Calculated properties

BaLaBi(001) surface (No. 139) by DFT (PBE) → surface formation energy 0.24 J m-2
Na2ZrS3 (No. 12) by r2SCAN meta-GGA → shallow-donor binding energy in the hydrogenic effective-mass approximation 54.64 meV, orbit radius of a donor electron in the hydrogenic model 8.1 angstrom, effective static dielectric constant seen by a point charge 16.5
Pd3Au/Ag/Pd(111) surface (T = 20 °C) by VASP (RPBE) → d-band center εd -1.37 eV, lowest second-layer exchange energy 0.06 eV, ΔE_ads(CO) -1.50 eV, CO surface coverage 0.45 ML
PbInBr3 (No. 63) by r²SCAN+rVV10 → crystallographic density Dx 5.54 g/cm³, decomposition energy (negative if stable) 27 meV per atom, cohesive energy 2.95 eV atom⁻¹
Pd/Pd(100) at 710 K and 100 ML/s by PBE barriers and bonds in kinetic Monte Carlo → log₁₀ of the surface density of islands in 1/cm² 12.32, exposed seed area fraction after 1 ML of deposition 3.62 %
boron monoselenide (No. 166) by r²SCAN+rVV10 → V/N 16.2 Å3/atom
Ag(100)|NiO|NiO|NiO at −0.2% strain by PBE+U → WF 3.64 eV, E_order 74.3 meV, film force per unit width -3.30 N/m, work per unit area to separate the interface into two free surfaces 0.462 J m-2
SrMgPt (No. 62) by r2SCAN meta-GGA → E_f -0.80 eV atom⁻¹
iridium diboride(114) surface (No. 139) by r²SCAN+rVV10 → surface formation energy 1.27 J m-2
InSnF3(0001) surface (No. 148), against: CdTe by band alignment (HSE06, as a correction to r²SCAN+rVV10) → ΔEc relative to CdTe (HSE06) 1.64 eV, Ev(CdTe) − Ev at the HSE06 level -0.49 eV, barrier height min(Φe, Φh) from CdTe at the HSE06 level -0.49 eV
ThMoB4 (No. 65) by r2SCAN meta-GGA → E_f -0.60 eV atom⁻¹
Rb2CuHS2(100) surface (No. 11) by r²SCAN+rVV10 → surface formation energy 0.30 J m-2